Calculated properties

[PET-OMat-S (machine-learned potential)] CaPd2P4 (space group I4/mmm) (remark: without LO-TO splitting): top zone-centre optical mode = 490 cm⁻¹
[HISS] rhombohedral GaIn6Sb2As5 (space group R3m, #160): computed band gap = 0.00 eV
[DFT-PBEsol] tetragonal Al4PAs3 (space group I-42m, #121): static relative permittivity = 11.3
[DFT-r2SCAN] hexagonal Zr4SnC2Sb (space group P-6m2, #187): intrinsic resistivity at 300 K = 29.3 μΩ cm
[DFT-PBEsol] trigonal CdGeTeO6 (space group P312, #149): ΔH_f = -1.35 eV atom⁻¹
[PET-OMAD-S (machine-learned potential)] monoclinic SnC3Si6 (space group Cm, #8): θ_D from the mean sound velocity = 605.3 K
[DFT-r2SCAN] In5GaP5Bi (space group Pmm2) (remark: without LO-TO splitting): top zone-centre optical mode = 330 cm⁻¹
[AM05] orthorhombic RuRhPtAl3 (space group Amm2, #38), (001)-plane biaxial strain: -3%: average DOS within approximately ±0.2 eV of the Fermi level = 0.205 states/eV per atom
[vdW-DF3-opt1] monoclinic Sc4Se3STe2 (space group C2, #5): electron effective mass = 0.45 mₑ
[DFT-r2SCAN] orthorhombic LaMn2Ge2N (space group Cmmm, #65): compression modulus = 92 GPa
[DFT-r2SCAN] Zn4SSe2Te (space group I-42m), -3% uniaxial strain along [001], other dimensions held: mean nearest-neighbour distance = 2.387 Å, minimum first-shell coordination distance d_min of Te = 2.589 Å, distance from tellurium to the furthest atom in its first coordination sphere = 2.589 Å
[DFT (LDA)] monoclinic Sb3AlNAs3 (space group Cm, #8): atomic volume = 23.7 Å³ per atom
[DFT-HSE06] LuTaSe4 (space group P2/c), -2% uniaxial strain along [010]: a = 6.511 Å, b-axis length = 6.803 Å, unit-cell parameter c = 6.781 Å, density ρ = 7.649 g/cc, mean nearest-neighbour distance = 2.563 Å, minimum first-shell coordination distance d_min of Lu = 2.852 Å
[DFT-r2SCAN] In3AlP4 (space group I-42m), -2.4% biaxial strain in the (100) plane, other dimensions held: strain energy per atom = 15.10 meV/atom, average of the two in-plane principal stresses (tension taken as positive) = -4.370 GPa
[DFT-r2SCAN] rhombohedral Zn2AlBiO6 (space group R3, #146): ΔH_f = -1.75 eV atom⁻¹
[WC] tetragonal CdSc2Ag (space group P4/mmm, #123): average DOS within approximately ±0.2 eV of the Fermi level = 1.015 states/eV per atom, ⟨v_F⟩ = 2.709 10⁵ m/s